* film of a-Si$_{0.7}$Ta$_{0.3}$O$_{2.15}$ on GaN: r²SCAN (remark: a learned potential made the glass) gate dielectric density 3.648 g/cc, ε$_{inf}$ (insulator) 2.543